crystal; space group; system; functional; remark; result
(100) Lu2Mo4O15 surface; P21/c; -; r²SCAN; -; E_surf 0.44 J/m²
Hf6Co8Be15; Fm-3m; -; r²SCAN; -; V/N 11.2 Å^3/atom
Pd6Au5Ge; Immm; -; derived from r2SCAN and from the RPA on formation and cohesion (on r2SCAN's orbitals); -; absolute deviation of the functional's formation energy E_f from the RPA value 0.001 eV atom⁻¹
Co21Sn2B6; Fm-3m; -; GGA-PBEsol; -; bulk modulus B0 242 GPa
diaspore (AlO(OH)); Pnma; -; HSE; -; calculated direct gap Eg^dir 7.63 eV
CaCoGe2O6; C2/c; -; r2SCAN+U; -; bulk modulus B0 109 GPa
(100) MnSiB surface; P21/m; -; r²SCAN; -; E_surf 2.01 J/m²
MgHg2Se3; Imm2; -; r2SCAN+U; -; "ρ_calc 6.46 g/cm3; energy relative to competing phases 17 meV per atom"
A-site-ordered perovskite NdCu3Fe4O12; -; transition: Néel; HSE06 fit to orders, Monte Carlo; -; T_N from exchange constants fitted to HSE06 energies of spin configurations 459 K
κ-Zr9Mo4O3; -; -; PBEsol+DMFT at 600 K with a fixed double counting, paramagnetic; -; "calculated paramagnetic-phase band gap from dynamical mean-field theory 0.0 eV; mass renormalisation factor within DMFT 1.03; DMFT Sommerfeld coefficient Cel/T per formula unit 25.2 mJ/(mol K²); instantaneous local moment (DFT+DMFT) 1.78 μB; long-time μ_loc (DMFT) 0.11 μB"
Sc2Fe; P-1; -; r²SCAN; -; V/N 19.8 Å^3/atom
CaV3O5; P21/m; -; DFT (HSE06); -; Eg (HSE06 starting point for G₀W₀) 1.38 eV
Fe4Ni15Zn; P4/mmm; -; r²SCAN; -; "magnetization μ_0M (r2SCAN) 1.20 T; magnetic anisotropy field μ₀H_K calculated self-consistently with r²SCAN -0.45 T; theoretical maximum BH product from self-consistent r2SCAN calculations 0 kJ/m³; dimensionless magnetic hardness calculated self-consistently with r²SCAN 0.00"
CdGaSbTe; R3m; -; HSE; -; calculated VBM–CBM gap 0.60 eV
Ho3O4Cl; Cmcm; -; HSE; 4f levels left out; calculated VBM–CBM gap 5.66 eV
Ti4MoN4; I4/m; -; r²SCAN; -; magnetic moment 0.00 μB per atom
Rb2AgVCl6; I4/m; -; HSE; -; V/N 26.9 Å^3/atom
Nd3CuSi3; Imm2; -; r²SCAN; -; V/N 22.6 Å^3/atom
NiOsO4; Cmmm; -; r²SCAN; -; magnetic moment 0.16 μB per atom
B1 calcium monotelluride; -; -; derived from AFQMC on cohesion (with the RPA's size correction); -; correlation part of the cohesive energy 1.16 eV atom⁻¹
Ba5Y3S8; R-3m; -; r²SCAN; -; enthalpy of formation -2.31 eV atom⁻¹
Co3Ga3Ge; R-3m; -; r²SCAN; -; V/N 12.9 Å^3/atom
LaCo2Ge2; I4/mmm; -; r²SCAN; -; V/N 17.4 Å^3/atom
(111) Th2C surface; Fd-3m; -; r²SCAN; -; E_surf 1.00 J/m²